Computed values

We ran harmonic transition-state theory on optB88-vdW//rev-vdW-DF2 on the reaction Co(CH2CHCH2)* + H* → Co* + CH3CHCH2* on Co/Si-terminated CoSi2(110) (remark: the same calculation in rev-vdW-DF2 missed its lab check on barriers; the saddle is only one stage's, and another may be higher; DFT didn't follow the whole path) and found that its log10 of the forward reaction rate per site in s⁻¹ at unit coverages and 200 °C is 6.1, its log10 of the forward reaction rate per site in s⁻¹ at unit coverages and 300 °C is 7.4, its log10 of the forward reaction rate per site in s⁻¹ at unit coverages and 400 °C is 8.2 and its log10 of the reverse rate constant in s⁻¹ at 300 °C, per site at unit coverages is -0.2.
When HCHO* dissociation to HCO* + H* on CH2CHCH2/Mo(110) with 2.7 CH2CHCH2 species/nm² (periodic surface cell of 1.12 square nanometres) is calculated with harmonic transition-state theory on RPBE//rev-vdW-DF2, the log10 of the forward rate coefficient in s⁻¹ at 200 °C is 9.2, the log10 of the forward rate coefficient in s⁻¹ at 300 °C is 9.9, the log10 of the forward rate coefficient in s⁻¹ at 400 °C is 10.4 and the log10 of the reverse rate constant in s⁻¹ at 300 °C, per site at unit coverages is 3.6.
When the reaction CH3CH2OH* → CH2CH2OH* + H* on Rh(111) precovered with 1.9 (EtCp) per nm² (1.57 nm² cell) is calculated with harmonic transition-state theory on r²SCAN+rVV10//rev-vdW-DF2 (remark: the same calculation in rev-vdW-DF2 missed its lab check on clean surfaces' barriers; the slab's lower magnetic state isn't used), the log10 of the forward rate coefficient in s⁻¹ at 200 °C is 5.9, the log10 of the forward rate coefficient in s⁻¹ at 300 °C is 6.9, the log10 of the forward rate coefficient in s⁻¹ at 400 °C is 7.6 and the log10 of the reverse rate constant in s⁻¹ at 300 °C, per site at unit coverages is 6.1.
When the reaction Ir(CH2CHCHCH2)(Cp)* → Ir(cyclo[CCHCHCHCH])(CH2CHCHCH2)* + H* on Ir(211) precovered with 7.7 O per nm² (1.82 nm² cell) is calculated with harmonic transition-state theory on r²SCAN+rVV10//rev-vdW-DF2 (remark: the same calculation in rev-vdW-DF2 missed its lab check on clean surfaces' barriers; may be too fast, as any rise to the separated fragments isn't counted), the log10 of the forward rate coefficient in s⁻¹ at 200 °C is 1.9, the log10 of the forward rate coefficient in s⁻¹ at 300 °C is 3.8, the log10 of the forward rate coefficient in s⁻¹ at 400 °C is 5.1 and the log10 of the reactive sticking probability at 300 °C, assuming no blocking by the layer is 0.0.
We ran harmonic transition-state theory on rev-vdW-DF2 on the reaction CO* → C* + O* on Al-terminated RuAl(100) precovered with 11.2 CO per nm² (1.07 nm² cell) (remark: this method missed its lab check on clean surfaces' barriers; the surface itself rearranges) and found that its log10 of the forward rate coefficient in s⁻¹ at 200 °C is -12.2, its log10 of the forward rate coefficient in s⁻¹ at 300 °C is -8.6, its log10 of the forward rate coefficient in s⁻¹ at 400 °C is -6.0 and its log10 of the reactive sticking probability at 300 °C, assuming no blocking by the layer is -21.4.
We ran harmonic transition-state theory on rev-vdW-DF2 on the reaction Ru(CH2CHCHCH2)(PhEt)* → Ru(CH2CHCHCH2)* + PhEt* on Ru(0001) precovered with 0.6 PhEt per nm² (1.59 nm² cell, PhEt: ethylbenzene) (remark: this method missed its lab check on clean surfaces' barriers; a bond is so stretched that an adsorbate may be little more than its pieces; may be too fast, as any rise to the separated fragments isn't counted) and found that its log10 of the forward rate coefficient in s⁻¹ at 200 °C is 13.0, its log10 of the forward rate coefficient in s⁻¹ at 300 °C is 13.1 and its log10 of the forward rate coefficient in s⁻¹ at 400 °C is 13.1.
We ran harmonic transition-state theory on optB88-vdW//rev-vdW-DF2 on the bond scission step MoN(CO)2* → Mo(CO)2* + N* on the Mo/N-terminated (001) facet of β-Mo2N (remark: the same calculation in rev-vdW-DF2 missed its lab check on barriers) and found that its log10 of the forward rate coefficient in s⁻¹ at 200 °C is 5.6, its log10 of the forward rate coefficient in s⁻¹ at 300 °C is 6.9 and its log10 of the forward rate coefficient in s⁻¹ at 400 °C is 7.9.
When Cl transfer from adsorbed SiCl3CH3 to the Ni/Si-terminated NiSi(010) surface (unit cell with b < a < c) to give SiCl2CH3* and Cl* is calculated with harmonic transition-state theory on RPBE//rev-vdW-DF2 (remark: the reactant is unbound in this method, so this means little), the log10 of the forward rate coefficient in s⁻¹ at 200 °C is -0.7, the log10 of the forward rate coefficient in s⁻¹ at 300 °C is 1.5 and the log10 of the forward rate coefficient in s⁻¹ at 400 °C is 3.1.
When CH3C_ads → CH2C_ads + H_ads on aluminum-terminated NiAl(100) is calculated with harmonic transition-state theory on r²SCAN+rVV10//rev-vdW-DF2 (remark: the same calculation in rev-vdW-DF2 missed its lab check on barriers), the log10 of the forward rate coefficient in s⁻¹ at 200 °C is -1.1, the log10 of the forward rate coefficient in s⁻¹ at 300 °C is 1.3, the log10 of the forward rate coefficient in s⁻¹ at 400 °C is 2.9 and the log10 of the reverse rate constant in s⁻¹ at 300 °C, per site at unit coverages is 0.4.
When the reaction Zr(CH3O)(MeCp)2(CH3)* → Zr(CH3O)(MeCp)2* + CH3* on Al-terminated D023-ZrAl3(110) is calculated with harmonic transition-state theory on optB88-vdW//rev-vdW-DF2 (remark: the same calculation in rev-vdW-DF2 missed its lab check on barriers), the log10 of the forward rate coefficient in s⁻¹ at 200 °C is 8.3, the log10 of the forward rate coefficient in s⁻¹ at 300 °C is 9.2, the log10 of the forward rate coefficient in s⁻¹ at 400 °C is 9.8, the log10 of the reverse rate constant in s⁻¹ at 300 °C, per site at unit coverages is 1.4 and the log10 of the reaction probability per incident gas molecule at 300 °C is 0.0.
When the reaction SiHCl3* → SiHCl2* + Cl* on Si-terminated NiSi2(111) precovered with 5.2 CH2CHCH2 per nm² (1.15 nm² cell) is calculated with harmonic transition-state theory on RPBE//rev-vdW-DF2 (remark: the surface itself rearranges; the layer has a lower arrangement that the search missed; the search may have missed a lower arrangement of the layer; the barrier may be too low, as DFT didn't follow the whole path; the reactant is unbound in this method, so this means little), the log10 of the forward rate coefficient in s⁻¹ at 200 °C is -18.8, the log10 of the forward rate coefficient in s⁻¹ at 300 °C is -13.3 and the log10 of the forward rate coefficient in s⁻¹ at 400 °C is -9.4.